Computed values

r²SCAN run on Zr2Ni9Sb (P4/mmm) finished: average volume per atom = 13 Å3/atom
r²SCAN run on Hg3Sr (P6_3/mmc) finished: average volume per atom = 27 Å3/atom
r²SCAN run on GaRh6Mo (P4/mmm) finished: average volume per atom = 14 Å3/atom
r²SCAN run on AlAgMgSc (F-43m) finished: average volume per atom = 19 Å3/atom
r2SCAN+rVV10 run on CdBaSb (C2/m) finished: average volume per atom = 35 Å3/atom
r2SCAN+rVV10 run on Th2TlK3S6 (C2/m) finished: average volume per atom = 29 Å3/atom
r²SCAN run on Cr3W2Ge (R-3m) finished: average volume per atom = 13 Å3/atom
r²SCAN run on RhPd3Pt3 (R-3) finished: average volume per atom = 15 Å3/atom